First-principles data

* hexagonal ZrO (P-62m), partner: Pt(111), face: (1 0 0): r²SCAN+rVV10 Wad on Pt(111) (r²SCAN+rVV10) 4.54 J m⁻², r2SCAN+rVV10 wetting ratio with Pt(111) 1.08